Simulation summary

fluorinated m-HfO2(001) with 7.6 bridging F/nm², surface Hf atom (bonded to 4 O and 2 F, and to C of the adsorbate; 1.1 Å below the adsorbate-free surface's top heavy atom) beside intact adsorbed SiMe3(NHSiMe3), coverage 0.95 × 10¹⁴ cm⁻² by HSE06 ΔSCF on r2SCAN+rVV10 geometries (remark: its lab check passed, but had no case like this; one of several forms of this termination; the surface is metastable, as it has a lower form; its calibration, in a metal, may not carry over; less sure, as electrons probably drifted into a level that the hole pulls down; less sure for a transition metal in a compound) => core-level Hf 4f7/2 binding energy (from the vacuum level of the adsorbate-free surface, calibrated to one measured line) 22.75 eV